DFT results

r²SCAN+SOC predicts that an Al substitutional on Ge in Ba5BiGe2 (space group Fmmm, #69) (sublattice concentration 1/8) (remark: doubtful: it includes the strain energy of another functional's geometry) has a substitution energy of 1.32 eV.